Relaxed structures from a DFT study of antisite disorder in CoSi (P213); long-range order parameter 0.75, where 1 is ordered and 0 random, begun with parallel moments

They can include metastable forms, forms that only their symmetry keeps from distorting, and reference structures, such as a clean host or a free molecule. Many lattices were held, and may come from another functional. Learned potentials proposed many of the starting structures, and made any amorphous part.

A periodic cell (96 Co and 96 Si atoms, net moment 16.4 μB), relaxed in PBEsol with the lattice free:
192
Lattice="0.0008 -8.8271 -8.9024 -0.0041 -8.8952 8.9704 -13.2694 -0.0024 0.0036" pbc="T T T"
Co -3.849 -8.44 -8.305
Co -8.263 -8.277 -8.176
Co -12.62 -8.342 -8.097
Si -6.016 -8.569 -7.541
Si -10.362 -8.373 -7.47
Si -1.563 -8.385 -7.389
Co -0.543 -10.452 -7.244
Si -3.782 -7.3 -6.228
Co -2.945 -9.525 -6.09
Si -7.948 -7.336 -6.091
Si -12.9 -7.199 -6.075
Si -11.993 -9.512 -6.002
Co -7.241 -9.535 -5.981
Si -9.372 -9.74 -5.268
Co -5.913 -7.14 -5.297
Co -1.669 -7.095 -5.3
Co -1.612 -11.819 -5.156
Co -10.559 -11.615 -5.242
Si -10.402 -7.386 -5.191
Co -6.039 -11.681 -5.08
Si -5.084 -9.586 -5.071
Si -0.615 -5.019 -5.03
Si -1.068 -9.606 -4.911
Co -12.635 -8.309 -4.034
Co -8.416 -8.138 -4.007
Co -3.798 -8.1 -4.015
Co -8.154 -12.705 -3.927
Co -12.725 -12.646 -3.846
Si -7.296 -10.234 -3.767
Co -8.156 -3.845 -3.835
Co -3.762 -12.506 -3.676
Si -11.75 -10.501 -3.736
Co -2.9 -10.268 -3.682
Si -7.226 -6.08 -3.67
Co -12.435 -3.822 -3.655
Si -2.865 -6.124 -3.632
Si -11.726 -5.992 -3.605
Si -3.706 -3.746 -3.617
Co -9.525 -10.372 -3.07
Si -5.922 -12.579 -2.966
Co -4.99 -5.656 -3.049
Si -1.575 -12.627 -2.938
Co -5.218 -10.458 -2.878
Si -10.371 -8.152 -2.865
Co -5.948 -7.987 -2.9
Co -0.65 -6.058 -2.871
Co -9.446 -6.05 -2.865
Co -0.601 -10.542 -2.759
Si -1.694 -8.216 -2.848
Si -10.182 -3.698 -2.807
Si -6.153 -3.678 -2.799
Si -1.264 -3.724 -2.832
Co -4.979 -14.791 -2.747
Co -0.576 -14.813 -2.662
Co -10.359 -12.832 -2.729
Si -12.2 -11.778 -1.766
Si -8.347 -11.772 -1.789
Co -11.714 -9.486 -1.761
Si -3.608 -11.501 -1.671
Si -12.597 -7.404 -1.66
Co -2.777 -4.9 -1.701
Co -7.332 -13.825 -1.63
Co -7.4 -9.563 -1.599
Si -8.08 -7.408 -1.577
Co -3.764 -7.279 -1.637
Co -8.453 -16.121 -1.517
Co -7.224 -5.229 -1.502
Co -11.617 -5.124 -1.547
Si -12.514 -2.92 -1.518
Co -8.028 -2.829 -1.496
Si -3.699 -16.116 -1.377
Co -2.94 -13.684 -1.443
Si -12.632 -16.185 -1.345
Co -2.666 -9.518 -1.318
Si -3.666 -2.831 -1.332
Si -4.959 -9.204 -1.106
Co -11.946 -13.843 -0.989
Si -9.725 -14.115 -0.881
Si -9.61 -9.623 -0.884
Si -5.195 -13.81 -0.771
Si -5.007 -5.347 -0.752
Si -0.477 -9.678 -0.656
Si -0.656 -5.19 -0.689
Si -9.44 -5.133 -0.731
Si -9.31 -0.837 -0.724
Si -5.203 -0.848 -0.719
Co -6.221 -11.751 -0.618
Co -5.797 -3.108 -0.604
Co -10.39 -2.915 -0.65
Co -1.471 -2.869 -0.624
Si -0.84 -13.931 -0.528
Co -10.581 -7.381 -0.52
Co -1.341 -7.394 -0.546
Co -10.612 -16.171 -0.401
Co -1.606 -16.167 -0.416
Co -5.918 -16.05 -0.412
Co -6.086 -7.36 -0.446
Co -1.573 -11.718 -0.277
Co -10.207 -11.895 -0.159
Si -7.805 -15.041 0.365
Si -8.158 -12.635 0.545
Si -6.9 -10.004 0.541
Si -2.924 -6.071 0.499
Co -7.27 -1.639 0.502
Si -12.494 -11.917 0.627
Co -3.712 -3.909 0.646
Co -12.622 -3.816 0.623
Si -11.727 -1.63 0.57
Co -3.775 -14.884 0.675
Si -3.462 -12.699 0.699
Co -11.388 -9.721 0.665
Co -8.34 -8.307 0.659
Co -3.781 -8.224 0.69
Si -7.326 -5.989 0.735
Si -11.625 -5.796 0.71
Co -8.183 -3.888 0.659
Si -2.871 -1.645 0.735
Si -2.778 -10.193 0.841
Si -12.748 -7.997 0.8
Si -11.861 -14.936 0.984
Si -1.681 -14.887 1.534
Si -9.318 -10.353 1.472
Si -10.371 -3.753 1.496
Si -1.482 -3.79 1.489
Co -9.538 -1.662 1.516
Si -5.686 -15.028 1.637
Si -5.954 -12.352 1.552
Co -4.926 -10.399 1.627
Co -5.003 -6.073 1.551
Co -0.497 -6.107 1.594
Co -9.477 -6.005 1.598
Si -5.864 -3.853 1.574
Co -4.972 -1.767 1.64
Co -0.542 -10.218 1.675
Si -5.82 -8.17 1.674
Si -1.725 -8.069 1.697
Si -10.387 -8.046 1.839
Co -9.555 -15.083 1.864
Si -10.615 -12.77 1.923
Si -1.313 -12.47 1.893
Co -7.335 -13.804 2.565
Co -2.723 -5.165 2.658
Si -8.028 -2.908 2.746
Si -11.744 -10.201 2.792
Co -7.414 -9.549 2.832
Co -7.282 -5.104 2.813
Co -12.675 -12.206 2.892
Co -11.697 -5.073 2.931
Si -12.717 -3.116 2.918
Co -2.986 -13.752 3.006
Co -2.875 -9.48 3.041
Si -8.108 -7.307 2.96
Si -3.766 -3.107 3.016
Si -8.192 -11.722 3.123
Si -3.79 -11.648 3.065
Co -11.574 -14.36 3.193
Si -12.513 -7.202 3.233
Si -3.738 -7.155 3.228
Si -9.561 -4.916 3.609
Si -5.225 -13.843 3.814
Co -5.968 -7.439 3.789
Co -4.933 -5.123 3.788
Si -9.431 -13.943 3.868
Co -10.355 -11.656 3.931
Co -6.014 -11.643 3.856
Si -0.682 -9.593 3.909
Si -5.129 -9.54 3.874
Co -1.455 -7.394 3.862
Si -0.811 -5.215 3.88
Si -9.541 -9.429 3.958
Co -1.767 -11.743 4.101
Co -10.371 -7.155 4.058
Si -6.894 -5.8 4.966
Co -8.138 -8.111 5.092
Co -2.868 -5.849 5.086
Si -7.336 -10.427 5.303
Si -2.838 -10.192 5.292
Co -12.573 -8.228 5.272
Co -3.858 -8.213 5.261
Si -11.734 -10.446 5.354
Si -11.725 -5.781 5.382
Si -9.144 -5.959 5.75
Co -4.958 -10.623 6.095
Co -9.505 -10.351 6.051
Co -0.624 -10.405 6.109
Si -6.01 -7.989 6.108
Si -1.595 -8.009 6.084
Si -10.288 -8.196 6.222
Co -7.193 -9.398 7.274
Co -2.825 -9.509 7.425
Co -11.712 -9.538 7.463
Si -0.69 -9.576 8.264

A periodic cell (96 Co and 96 Si atoms, net moment 12 μB), relaxed in PBEsol with the lattice free:
192
Lattice="4.4413 -8.9006 4.5059 13.297 4.419 -0.0365 -0.0104 4.3403 13.3078" pbc="T T T"
Si 10.39 2.735 0.558
Co 5.016 0.425 0.955
Si 3.816 -1.643 1.443
Si 11.743 0.469 1.536
Si 7.286 0.695 1.5
Co 12.63 2.723 1.541
Co 8.218 2.798 1.5
Si 2.786 0.608 1.612
Co 10.212 -0.888 2.796
Si 9.665 1.445 2.79
Co 10.425 3.626 2.828
Co 1.546 -0.759 2.85
Si 13.995 1.429 2.899
Si 9.194 -3.064 2.977
Si 5.38 -2.934 2.96
Co 14.955 -0.73 2.96
Co 6.156 -0.531 3.081
Si 4.979 1.559 3.092
Si 8.233 -5.255 3.537
Si 11.566 -2.872 3.51
Si 3.812 -4.903 3.595
Co 3.028 -2.757 3.562
Co 11.735 1.543 3.706
Si 8.25 3.581 3.673
Co 2.788 1.321 3.791
Si 12.607 3.638 3.755
Si 3.818 -0.713 3.918
Si 16.245 -2.822 4.105
Si 8.328 -1.053 4.119
Si 12.23 -0.598 4.118
Si 7.406 1.224 4.055
Co 7.211 -3.017 4.178
Si 10.52 -6.128 4.932
Co 9.574 0.645 4.863
Co 4.963 -8.295 5.096
Co 9.413 -4.149 5.142
Co 14.073 -3.815 5.084
Co 10.498 -1.781 5.145
Si 1.517 -1.507 5.128
Si 14.474 -1.462 5.093
Co 0.615 0.599 5.123
Co 13.952 0.75 5.068
Si 5.895 2.836 5.128
Si 10.436 2.784 5.13
Si 5.756 -6.017 5.169
Co 4.878 -3.84 5.226
Co 5.032 0.654 5.192
Si 5.999 -1.462 5.334
Si 11.704 -3.889 5.824
Co 8.2 2.782 5.836
Si 8.32 -6.074 5.885
Co 12.6 2.839 5.919
Si 2.714 -3.486 6.028
Co 11.656 0.485 6.045
Si 2.85 0.712 6.041
Co 3.69 2.86 6.042
Si 11.791 5.059 6.016
Co 3.761 -1.546 6.1
Co 7.451 0.42 6.08
Si 16.259 -4.006 6.167
Co 8.193 -1.858 6.197
Si 3.556 -5.782 6.272
Si 7.155 -3.871 6.264
Co 12.659 -1.915 6.282
Si 9.515 1.195 7.138
Co 10.356 3.725 7.169
Co 5.581 -5.2 7.305
Co 10.607 -5.225 7.316
Si 9.391 -3.25 7.333
Co 1.656 -0.676 7.341
Co 14.942 -0.672 7.254
Si 5.175 1.508 7.338
Co 6.056 3.634 7.303
Si 14.175 -3.076 7.351
Si 13.798 1.621 7.405
Si 13.798 5.635 7.412
Si 5.105 -7.482 7.461
Si 4.971 -2.944 7.491
Co 5.821 -0.694 7.473
Co 10.401 -1.108 7.555
Co 8.092 -5.281 7.945
Si 12.611 -0.602 8.024
Si 8.2 3.663 8.044
Si 8.046 -0.759 8.166
Co 7.31 1.55 8.232
Co 11.653 6.059 8.179
Co 7.138 -2.898 8.328
Si 11.733 -2.938 8.307
Co 16.216 -2.911 8.268
Si 3.698 -0.661 8.294
Co 11.584 1.402 8.285
Co 2.783 1.843 8.268
Co 12.617 3.631 8.311
Co 2.76 -2.833 8.375
Si 3.605 -5.062 8.579
Si 10.268 2.837 9.26
Si 6.081 -5.964 9.386
Co 9.674 -3.967 9.401
Co 9.445 0.474 9.447
Co 13.937 0.456 9.416
Co 9.466 4.984 9.39
Co 13.868 -3.897 9.485
Si 5.841 -1.551 9.535
Si 14.811 -1.661 9.618
Co 4.937 0.862 9.633
Si 6.168 2.933 9.574
Si 14.745 2.933 9.642
Co 14.033 5.136 9.61
Si 1.308 2.865 9.662
Co 5.085 -3.85 9.758
Si 10.093 -1.732 9.787
Si 3.748 2.953 10.063
Si 11.708 0.274 10.225
Si 11.761 5.049 10.205
Si 7.557 -3.716 10.346
Co 12.628 -1.797 10.34
Si 7.338 0.753 10.318
Si 12.46 2.524 10.271
Co 8.328 2.764 10.359
Si 7.347 5.198 10.409
Si 2.853 0.64 10.471
Si 16.051 0.758 10.533
Co 12.539 7.152 10.484
Si 11.66 -3.837 10.585
Co 3.861 -1.496 10.582
Co 7.875 -1.423 10.55
Co 17.253 -1.598 10.67
Co 10.695 3.547 11.405
Co 14.055 1.642 11.573
Co 9.475 -2.954 11.718
Co 14.866 -0.786 11.727
Si 9.632 1.441 11.728
Co 1.816 3.763 11.675
Co 9.681 5.785 11.661
Si 5.945 -5.257 11.763
Si 13.993 -2.999 11.779
Co 10.514 -0.743 11.754
Si 6.022 -0.619 11.819
Si 5.153 1.73 11.812
Co 6.212 3.714 11.787
Co 14.928 3.853 11.83
Si 13.979 5.871 11.799
Si 5.012 -2.974 11.881
Co 11.787 1.364 12.288
Si 8.516 3.837 12.285
Si 8.347 -4.806 12.394
Si 3.993 4.007 12.409
Si 12.703 -0.755 12.518
Co 7.403 1.51 12.542
Si 12.558 7.936 12.543
Co 7.092 -2.734 12.641
Co 7.457 5.837 12.629
Co 11.81 -2.95 12.697
Si 8.402 -0.794 12.651
Si 3.647 -0.702 12.713
Co 16.24 1.551 12.709
Si 12.731 3.44 12.671
Co 11.839 5.668 12.689
Co 2.918 1.656 12.765
Si 16.759 -0.632 12.967
Co 5.06 0.646 13.787
Co 10.82 2.892 13.789
Co 13.998 0.543 13.898
Co 9.618 0.597 13.855
Si 1.379 2.802 13.942
Co 5.216 -3.871 13.961
Si 10.415 -1.702 14.006
Co 13.944 4.891 14.024
Co 9.5 -4.033 14.114
Si 6.204 2.739 14.105
Si 14.85 2.691 14.063
Co 9.408 4.91 14.068
Si 14.758 -1.66 14.161
Si 6.117 -1.387 14.214
Si 8.709 2.673 14.432
Si 11.789 0.716 14.491
Co 8.315 -1.556 14.758
Co 12.607 -1.559 14.826
Co 3.928 -1.491 14.829
Si 2.82 0.48 14.801
Si 7.415 -3.54 14.942
Co 7.315 0.925 14.979
Co 16.323 0.79 15.289
Co 12.735 2.708 15.314
Co 10.583 -0.496 16.12
Si 14.168 1.266 16.119
Si 5.146 -3.056 16.177
Co 14.853 -0.834 16.305
Co 9.572 -2.92 16.407
Co 5.982 -0.83 16.376
Si 12.734 -0.971 17.034
Co 7.218 -2.936 17.448

A periodic cell (96 Co and 96 Si atoms, net moment 14 μB), relaxed in PBEsol with the lattice free:
192
Lattice="0.0652 -8.9774 -9.0855 0.01 -8.729 8.8358 -13.3356 -4.3699 -0.0204" pbc="T T T"
Co -13.036 -12.677 -8.37
Si -2.841 -10.458 -8.424
Co -10.429 -12.845 -7.824
Co -4.974 -10.429 -7.555
Co -9.255 -10.622 -7.418
Co -0.557 -10.558 -7.384
Si -1.69 -8.303 -7.126
Si -8.335 -12.748 -6.987
Si -3.74 -12.065 -6.564
Si -12.907 -11.595 -6.255
Co -2.872 -9.917 -6.219
Co -7.114 -9.603 -6.227
Co -3.703 -7.546 -6.247
Co -11.865 -13.662 -5.871
Si -10.421 -11.781 -5.713
Si -6.195 -11.662 -5.569
Si -4.975 -14.068 -5.53
Co -7.217 -13.81 -5.542
Co -1.672 -12.028 -5.424
Si -9.334 -9.598 -5.379
Si -4.875 -9.454 -5.37
Si -9.609 -14.244 -5.341
Si -0.945 -9.869 -5.152
Co -6.015 -7.401 -5.185
Co -1.535 -7.307 -5.033
Si -1.512 -5.035 -4.468
Si -3.715 -6.235 -4.431
Si -3.854 -12.39 -4.178
Co -12.744 -17.033 -3.954
Si -11.75 -10.198 -3.999
Si -11.765 -14.888 -3.903
Si -12.892 -12.602 -3.948
Si -7.425 -10.294 -3.861
Co -12.582 -8.144 -3.904
Co -8.303 -8.252 -3.806
Si -7.25 -6.186 -3.786
Si -8.313 -12.913 -3.738
Co -2.817 -10.507 -3.671
Co -3.901 -8.317 -3.699
Co -9.559 -10.861 -3.494
Co -5.335 -10.745 -3.458
Co -6.921 -14.906 -3.419
Co -4.492 -14.468 -3.199
Si -1.526 -12.376 -3.231
Si -10.314 -16.972 -3.044
Co -9.608 -14.733 -2.986
Si -5.973 -8.194 -2.956
Si -1.784 -8.2 -2.95
Co -0.429 -6.28 -2.969
Si -5.988 -12.777 -2.868
Si -10.642 -12.629 -2.915
Co -0.496 -10.298 -2.877
Si -10.377 -8.174 -2.883
Co -1.417 -3.473 -2.876
Co -5.138 -5.996 -2.749
Co -7.109 -18.216 -1.868
Si -3.851 -16.172 -1.854
Si -12.513 -16.194 -1.778
Si -8.124 -16.125 -1.819
Co -11.866 -9.482 -1.752
Si -2.931 -13.695 -1.728
Si -3.98 -11.273 -1.724
Co -7.175 -9.481 -1.66
Si -12.759 -7.384 -1.66
Co -7.335 -5.169 -1.667
Co -2.855 -5.111 -1.687
Co -11.637 -18.309 -1.613
Co -11.835 -13.95 -1.605
Co -7.536 -13.675 -1.55
Si -8.241 -7.4 -1.489
Si -3.777 -7.271 -1.534
Si -12.63 -11.654 -1.419
Si -8.322 -11.419 -1.428
Co -2.845 -9.428 -1.41
Si -0.634 -14.105 -1.215
Si -9.164 -18.842 -0.963
Si -5.033 -18.318 -0.955
Co -9.558 -9.383 -1.023
Co -5.955 -16.036 -0.947
Si -9.669 -13.859 -0.858
Si -0.73 -5.047 -0.931
Co -10.499 -11.703 -0.762
Si -1.581 -16.337 -0.667
Si -5.345 -13.824 -0.71
Si -1.554 -11.572 -0.723
Si -0.663 -9.35 -0.734
Co -6.031 -7.275 -0.7
Co -1.555 -7.248 -0.744
Co -10.61 -7.003 -0.721
Co -5.806 -2.768 -0.73
Co -10.424 -16.021 -0.611
Co -6.051 -11.612 -0.626
Si -5.185 -9.451 -0.61
Si -5.38 -5.056 -0.551
Co -1.555 -2.8 -0.554
Si -9.267 -5.195 -0.417
Co -8.101 -3.367 0.045
Co -3.666 -16.965 0.24
Co -3.625 -12.567 0.162
Co -8.071 -17.129 0.309
Si -11.408 -19.654 0.432
Si -12.383 -17.379 0.438
Co -3.74 -3.776 0.397
Si -7.049 -19.207 0.48
Si -11.979 -14.792 0.519
Si -7.32 -14.848 0.46
Si -11.685 -10.156 0.474
Co -12.658 -8.079 0.535
Si -2.862 -5.896 0.507
Co -8.392 -12.654 0.554
Co -12.605 -12.578 0.612
Co -3.789 -8.131 0.611
Co -8.179 -8.113 0.665
Si -2.997 -14.808 0.812
Si -7.407 -10.315 0.77
Si -3.028 -10.284 0.757
Si -11.789 -5.717 0.927
Co -7.291 -5.714 0.917
Co -0.607 -14.673 1.015
Si -10.05 -17.207 1.279
Si -10.413 -8.13 1.334
Co -0.558 -5.93 1.346
Si -5.717 -16.888 1.378
Co -5.218 -14.637 1.41
Co -0.688 -10.442 1.403
Co -9.567 -10.218 1.399
Si -1.485 -8.098 1.412
Si -1.467 -3.756 1.439
Si -9.643 -14.761 1.517
Si -1.561 -12.648 1.451
Si -10.381 -12.294 1.515
Si -5.999 -7.967 1.473
Co -4.896 -5.992 1.505
Co -6.014 -3.773 1.527
Co -5.111 -10.356 1.598
Si -6.166 -12.461 1.677
Co -9.606 -6.119 1.659
Co -11.595 -18.388 2.431
Co -7.605 -14.106 2.537
Co -11.571 -13.941 2.609
Si -12.611 -11.61 2.612
Si -8.041 -16.291 2.719
Co -3.063 -13.677 2.697
Co -11.749 -9.395 2.727
Co -2.756 -5.163 2.669
Si -12.608 -16.216 2.764
Co -2.799 -9.377 2.779
Co -8.224 -11.643 2.85
Co -7.197 -9.328 2.854
Si -12.668 -7.286 2.904
Si -3.682 -7.295 2.86
Si -8.064 -7.168 2.889
Si -3.747 -11.548 3.059
Co -10.281 -16.191 3.357
Co -1.466 -11.735 3.484
Si -9.492 -9.533 3.588
Co -1.337 -7.341 3.64
Si -0.609 -5.111 3.609
Si -9.511 -13.67 3.702
Co -5.496 -13.713 3.687
Si -0.705 -9.649 3.67
Co -5.932 -7.147 3.716
Co -10.707 -11.632 3.787
Co -5.935 -11.411 3.803
Si -5.003 -9.376 3.76
Co -10.596 -7.282 3.839
Si -11.53 -14.872 4.731
Co -7.704 -12.842 4.777
Si -12.607 -12.361 4.902
Si -2.617 -5.928 4.896
Co -3.722 -12.672 5.023
Si -7.384 -10.207 5.022
Si -11.678 -9.998 5.039
Co -8.28 -8.092 5
Co -3.774 -7.982 5.076
Co -2.608 -10.322 5.16
Si -9.69 -12.375 5.723
Co -9.506 -14.732 5.833
Si -1.605 -8.239 5.757
Si -5.971 -7.939 5.834
Co -0.436 -6.227 5.845
Co -9.627 -10.105 5.893
Co -0.016 -9.953 5.903
Si -5.794 -12.441 5.953
Co -4.996 -10.185 6.015
Co -7.849 -11.52 6.749
Si -11.346 -13.867 7.019
Si -3.49 -11.583 7.064
Si -12.504 -11.579 7.442
Co -2.778 -9.208 7.366
Co -10.343 -11.871 7.755
Si -0.582 -9.572 8.147
